Simulation summary

DFT-r2SCAN run on Tl2Cu2SnSe4 (#12) finished: heat of formation = -0.40 eV/atom
TM run on NbSn2 (#140) (remark: doubtful: it includes the strain energy of another functional's geometry) finished: heat of formation = -0.27 eV/atom